We ran r²SCAN on TlTc(SO4)2 (space group R-3) and found that its effective density of states in the valence band at 300 K is 4.4e+20 cm⁻³, its splitting between the top valence band and the next same-spin band is 2.73 eV and its energy offset to the valence-band maximum of the other spin channel is 0.78 eV. We ran r²SCAN+rVV10 on Ra2VSe4 (space group P21/m) and found that its Bader partial charge averaged over Ra sites is 1.51 e, its Bader partial charge averaged over V sites is 1.39 e and its Bader partial charge averaged over Se sites is -1.10 e.